## [Ag(NH2OH)2(H2O)]+ (solvent: water), T-shaped, singlet, ligand bound by 2 amine N, protonated at O on N ×2; ligand, in any protonation state: hydroxylamine
ωB97M-V/SMD//B3LYP-D4 with no outer waters results
Ag IAO atomic charge: 0.68 e
IAO ligand charge q(NH2OH), mean per ligand: 0.10 e
intrinsic atomic orbital (IAO) charge of the aqua ligand: 0.13 e
IAO partial charge of the most positively charged hydrogen atom: 0.429 e